[r2SCAN+U] Cs7 F15 Fe4 in No. 14: electron effective mass at 10° from the c axis = 0.49 m₀, conduction-band effective mass along b = 0.53 m₀, electron eff. mass (10° off the (100) normal) = 0.57 m₀
[r2SCAN+rVV10] Ca1 Cu2 F12 in No. 115: electron mass m* in the basal (ab) plane = 1.6 m₀, effective mass of electrons along the crystallographic c axis = 0.53 m₀
[r2SCAN+rVV10] C7H5NSSe in No. 14: conduction-band effective mass along b = 1.1 m₀, conduction-band effective mass along a = 6.0 m₀
[r2SCAN+rVV10] CuSnBr3 in C2/m: me* at 4° from a = 0.43 m₀, conduction-band effective mass along b = 0.73 m₀, electron effective mass at 4° from c* = 11 m₀
[r2SCAN+rVV10] UHBr2 in P63/mmc: electron mass m* in the basal (ab) plane = 6.9 m₀, effective mass of electrons along the crystallographic c axis = 16 m₀
[r2SCAN+U] Ba3 Co4 O12 Sr1 in No. 6: conduction-band effective mass along a = 13 m₀
[r2SCAN+U] Ca1 Cr1 Li2 O4 in No. 121: electron mass m* in the basal (ab) plane = 15 m₀
[r2SCAN+rVV10] C24H40O2 in P-1: electron effective mass along a direction 15° from [101] = 5.4 m₀, me* at 20° from a = 12 m₀, effective mass of electrons at an angle of 16° to the crystallographic b axis = 19 m₀
[r2SCAN meta-GGA] SrIr2As2 in P3221: electron mass m* in the basal (ab) plane = 0.75 m₀, effective mass of electrons along the crystallographic c axis = 0.29 m₀
[r2SCAN meta-GGA] Nb10 O47 Sr22 in No. 1: electron effective mass m* along a direction tilted 14° from the reciprocal axis b* = 4.7 m₀, me* at 13° from a = 7.0 m₀
[r2SCAN meta-GGA] Ac1 Cu2 Ga1 S4 in No. 23: effective mass of electrons along the crystallographic c axis = 0.45 m₀, conduction-band effective mass along b = 0.47 m₀, conduction-band effective mass along a = 0.51 m₀
[r2SCAN+rVV10] C5H7N3OS2 in No. 2: me* at 30° from a = 1.8 m₀, electron effective mass along a direction 8° from [101] = 4.7 m₀, electron effective mass m* along a direction tilted 7° from the reciprocal axis b* = 8.8 m₀
[r2SCAN+U] Fe5 Mn3 O12 in No. 1: effective mass of electrons along the crystallographic c axis = 7.1 m₀
[r2SCAN meta-GGA] H5 Na2 O6 Sb1 in No. 2: electron effective mass at 11° from c* = 0.44 m₀, electron effective mass along a direction 9° from [110] = 0.48 m₀, electron effective mass along a direction 13° from [1−10] = 0.51 m₀
[r2SCAN+rVV10] C8H19NO8 in No. 2: conduction-band effective mass along a = 6.9 m₀, effective mass of electrons at an angle of 5° to the crystallographic b axis = 23 m₀
[r2SCAN meta-GGA] perovskite LaTiO2N in No. 74: conduction-band effective mass along a = 0.56 m₀, effective mass of electrons along the crystallographic c axis = 0.74 m₀, conduction-band effective mass along b = 10 m₀
[r2SCAN+U] Fe1 Ni1 O6 Te1 in No. 102: electron mass m* in the basal (ab) plane = 5.6 m₀, effective mass of electrons along the crystallographic c axis = 3.0 m₀
[r2SCAN+rVV10] Bi1 Pu2 Te6 Tl3 in No. 12: me* at 2° from a = 5.0 m₀, electron effective mass at 2° from c* = 24 m₀, conduction-band effective mass along b = 28 m₀
[r2SCAN+rVV10] Rb3LaCe2S6 in C2/m: electron effective mass at 2° from c* = 1.8 m₀, me* at 2° from a = 2.5 m₀, conduction-band effective mass along b = 2.6 m₀
[r2SCAN+rVV10] Cs2PaI4Br2 in C2/m: conduction-band effective mass along a = 13 m₀, conduction-band effective mass along b = 29 m₀
[r2SCAN+rVV10] Cl5 Sn2 Tl1 in No. 140: electron mass m* in the basal (ab) plane = 0.41 m₀
[r2SCAN+U] Bi2CoFeO6 in P4mm: electron mass m* in the basal (ab) plane = 2.4 m₀, effective mass of electrons along the crystallographic c axis = 3.2 m₀
[r2SCAN+rVV10] C34H28N4 in No. 12: electron effective mass at 19° from c* = 7.7 m₀, me* at 19° from a = 20 m₀, conduction-band effective mass along b = 28 m₀
[r2SCAN+rVV10] Cl8 Sn1 Tl6 in No. 148: electron mass m* in the basal (ab) plane = 1.6 m₀, effective mass of electrons along the crystallographic c axis = 0.79 m₀
[r2SCAN+rVV10] CmOI in No. 129: electron mass m* in the basal (ab) plane = 1.1 m₀
[r2SCAN meta-GGA] Mg1 O4 Tl2 in No. 74: effective mass of electrons along the crystallographic c axis = 0.15 m₀, conduction-band effective mass along b = 0.17 m₀, conduction-band effective mass along a = 0.18 m₀
[r2SCAN+rVV10] RaSr2As2 in P-3m1: electron mass m* in the basal (ab) plane = 0.72 m₀, effective mass of electrons along the crystallographic c axis = 0.63 m₀
[r2SCAN meta-GGA] Ag3 Cl2 F1 in No. 36: conduction-band effective mass along b = 0.31 m₀, effective mass of electrons along the crystallographic c axis = 0.33 m₀, conduction-band effective mass along a = 0.35 m₀
[r2SCAN+rVV10] I1 Te1 V1 in No. 11: electron effective mass at 15° from the c axis = 3.4 m₀, conduction-band effective mass along b = 4.3 m₀, electron eff. mass (15° off the (100) normal) = 5.1 m₀
[r2SCAN+U] Gd2 Ni2 O5 in No. 123: electron mass m* in the basal (ab) plane = 0.94 m₀, effective mass of electrons along the crystallographic c axis = 0.81 m₀
[r2SCAN+rVV10] C26H30O10 in No. 2: effective mass of electrons at an angle of 9° to the crystallographic b axis = 2.4 m₀, electron effective mass at 9° from c* = 14 m₀, electron eff. mass (10° off the (100) normal) = 44 m₀
[r2SCAN+rVV10] C17H14S in P-1: electron effective mass along a direction 11° from [1−1−1] = 1.5 m₀, electron effective mass along a direction 21° from [110] = 4.7 m₀, electron effective mass along a direction 17° from [1−11] = 7.1 m₀